DFT results

Calculations on gaseous SnCp⁺ (singlet, cation of: (cyclopentadienyl)tin) with ωB97X-D3(BJ) yield a Sn-C distance (center to ligand) of 2.424 Å.

Calculations on SiH3(NiPr2) adsorbed on bare amorphous InGaZnO4 (coverage 0.86 per nm², intact) with r²SCAN+rVV10 (remark: partly dissociated, with a bond stretched by over 18%; one small patch, and a learned potential made the glass; at best metastable, as a reacted form is lower in r2SCAN+rVV10; a bond of the surface opens) yield a shortest bond from adsorbate N to surface In of 2.21 Å, a shortest bond from adsorbate Si to surface O of 1.67 Å, a shortest bond from adsorbate H to surface Zn of 1.62 Å, a largest change in Si-H bond length on adsorption of 0.273 Å, a largest change in Si-N bond length on adsorption of 0.239 Å and a largest change in C-N bond length on adsorption of 0.042 Å.

With HSE06-D3(BJ)//r²SCAN+rVV10, we obtain for the reaction O-SiHMe(OEt)* + H2O → O-SiHMe(OH)* + EtOH (co-reactant's ligand exchange; following O-H* + SiHMe(OEt)2 → O-SiHMe(OEt)* + EtOH; the grafted Si is bonded to one O of the surface) on OH-covered a-SiO$_{2}$ with 4.1 OH nm⁻² (lateral cell area of 1.45 nm²) (remark: not checked against measurements; one patch of a glass that a learned potential made) an adsorption energy before reaction (negative if bound) of -0.47 eV, a reaction energy (from the separated reactants to the separated products) of 0.28 eV, a reaction energy (from the separated reactants to the separated products, at the best site found) of 0.22 eV, a reaction energy (from the separated reactants to the adsorbed products, before desorption) of -0.23 eV and a desorption energy of the gaseous product of 0.51 eV.

With DD-PBE0 on HSE06 geometries, we obtain for interstitial C in diamond cubic Si (Fd-3m) (charge +1, spin 1/2, about C2v symmetry, nucleus: Si with 4 Si at 2.34 to 2.36 Å, 6.77 Å from the atom with the most spin, mean of 4 alike) a net spin on the atom (in its Voronoi cell) of 0.003 electrons.